DFT results

AuLa2Zn2 (space group C2/m, no. 12) by r2SCAN meta-GGA => calculated band gap with spin-orbit coupling 0.00 eV